formula, symmetry, case, functional, remark, defect formation energy [eV]
Ca-Rh-Al compound CaRh2Al2, #129, "neutral Al monovacancy (5-fold site), relative to the pure elements, supercell of 30 atoms", DFT (PBEsol), -, 3.0
Ti-Au-Al compound Ti3AuAl2, #123, "neutral Ti antisite on the Au site, relative to the pure elements, supercell of 24 atoms", PET-MAD-S 1.6 (machine-learned potential), -, 0.7
Hf-Cu-Ga compound Hf2Cu3Ga, #69, "neutral Ga antisite on the Hf site (next to 10 Cu, 2 Ga and 2 Hf), relative to the pure elements, supercell of 36 atoms", DFT (PBEsol), -, 0.8
LaYAsSb, #160, "neutral interstitial Sb, relative to the pure elements, supercell of 28 atoms", hybrid DFT (HSE06), doubtful: it includes the strain energy of another functional's geometry, 2.7
Ba-Mn-Pt-Sn compound Ba2MnPt3Sn4, #115, "neutral Sn monovacancy (site 1 of 3), relative to the pure elements, supercell of 30 atoms", DFT (LDA), doubtful: it includes the strain energy of another functional's geometry, 2.7
titanium vanadium antimonide (Ti6VSb2), #189, "neutral Sb monovacancy, relative to the pure elements, supercell of 27 atoms", hybrid DFT (HSE06), doubtful: it includes the strain energy of another functional's geometry, 3.8
Cs2Se2O5, #1, "neutral Cs monovacancy (7-fold site), relative to the pure elements, supercell of 27 atoms", hybrid DFT (HSE06), doubtful: it includes the strain energy of another functional's geometry, 5.1
indium gallium aluminum phosphide (InGaAlP3), #9, "neutral Al monovacancy, relative to the pure elements, supercell of 36 atoms", DFT (r2SCAN), -, 5.3
W-Cu compound WCu4, #6, "neutral Cu antisite on the W site (14-fold site), 30-atom supercell, Cu-rich conditions", DFT (PBEsol), -, 0.9
Na4TiO4, P-1, "neutral Na vacancy (site 2 of 4), 36-atom cell, from the pure elements", r²SCAN+rVV10, -, 4.4
nickel vanadium oxide (NiVO4), #15, "neutral O monovacancy (3-fold site), relative to the pure elements, supercell of 36 atoms", hybrid DFT (HSE06), doubtful: it includes the strain energy of another functional's geometry, -0.6
lanthanum rhodium silver arsenide (La2Rh4AgAs3), #115, "neutral Rh monovacancy (site 2 of 3), relative to the pure elements, supercell of 30 atoms", DFT (PBEsol), doubtful: it relaxed to a cell whose proportions differ from the given one's by over 8%, 1.6
TiPtS2Se2, #6, "neutral Pt antisite on the Se site (next to 1 Pt and 2 Ti), relative to the pure elements, supercell of 24 atoms", hybrid DFT (HSE06), doubtful: it includes the strain energy of another functional's geometry, 1.3
Nb-W-Rh compound Nb14WRh, #65, "neutral Nb monovacancy (site 2 of 6), relative to the pure elements, supercell of 32 atoms", r²SCAN+SOC, doubtful: it includes the strain energy of another functional's geometry, 3.0
Ru-Ir-Cu-Al compound Ru2IrCuAl4, #123, "neutral Cu antisite on the Ru site (site 2 of 2), relative to the pure elements, supercell of 32 atoms", hybrid DFT (HSE06), doubtful: it includes the strain energy of another functional's geometry, 2.1
Hf2RhNiCu2Al2, P-4m2, "neutral Ni vacancy, 32-atom cell, from the pure elements", r²SCAN-L, doubtful: it includes the strain energy of another functional's geometry, 1.7
W-Mo-Al compound WMo2Al, #131, "neutral Mo monovacancy, relative to the pure elements, supercell of 32 atoms", DFT (PBEsol), -, 3.7
magnesium zinc indium oxide (MgZnIn4O8), #160, "neutral interstitial O, relative to the pure elements, supercell of 28 atoms", r²SCAN+D3(BJ)-ATM, -, 1.6
Sr-Pt-Ni-Ga compound SrPtNiGa2, #129, "neutral Ni monovacancy, relative to the pure elements, supercell of 30 atoms", MACE-MPA-0 (machine-learned potential), -, 0.5
Ca-Mg-Sn compound Ca4MgSn3, #15, "neutral N at an interstitial site, relative to the pure elements, supercell of 32 atoms", DFT (r2SCAN), doubtful: it includes the strain energy of another functional's geometry, -0.1
Cd5S2SeTe2, Cm, "neutral S vacancy (site 1 of 2), 30-atom cell, from the pure elements", N12, doubtful: it includes the strain energy of another functional's geometry, 2.7
strontium hafnium oxide (SrHfO3), #148, "neutral interstitial Hf, relative to the pure elements, supercell of 30 atoms", PET-OMat-S (machine-learned potential), -, 4.0
La2Rh4InSn3, P-4m2, "neutral Rh vacancy (site 3 of 3), 30-atom cell, from the pure elements", r²SCAN+SOC, doubtful: it includes the strain energy of another functional's geometry, 1.1
Si6C, R3m, "neutral Si vacancy (site 11 of 12), 42-atom cell, Si-rich", DFT (LDA), doubtful: it includes the strain energy of another functional's geometry, 2.8